1. Nb4AsP3 in Cc, Se substituting for P (site 2 of 3), 1 in 12: r²SCAN (remark: doubtful: it includes the strain energy of another functional's geometry) substitution energy 0.44 eV
2. PtTe<sub>2</sub> in P-3m1, substitutional phosphorus impurity at the tellurium site, 1/18 substitution: GGA-PBEsol substitution energy 0.47 eV
3. rhombohedral InSe, substitutional arsenic impurity at the selenium site (site 1 of 2), 1/14 substitution: PBEsol+D3(BJ) (remark: doubtful: it includes the strain energy of another functional's geometry) substitution energy 1.46 eV
4. AlBN<sub>2</sub> in P-4m2, substitutional zinc impurity at the aluminum site, 1/8 substitution: r²SCAN (remark: doubtful: it includes the strain energy of another functional's geometry) substitution energy 4.12 eV